Calculated properties

1. Ni$_3$PtSi$_4$ (R3), neutral Pt-on-Si antisite (Pt$_\text{Si}$) (next to 6 Ni, 1 Pt and 6 Si), 32-atom cell, chemical potentials of the pure elements: DFT-PBEsol formation energy E$_f$ -1.78 eV
2. Al$_2$ScLaO$_6$ (Imm2), neutral vacancy on the Sc sublattice (V$_\text{Sc}$), 40-atom cell, chemical potentials of the pure elements: DFT-PBE formation energy E$_f$ 11.25 eV